1. Ag4CuF5 (I4/m): r2SCAN meta-GGA volumetric mass density 6.97 g/cm3, decomposition energy (negative if stable) 12 meV per atom, atomization energy per atom 3.24 eV atom⁻¹, N(EF) 0.16 per eV per atom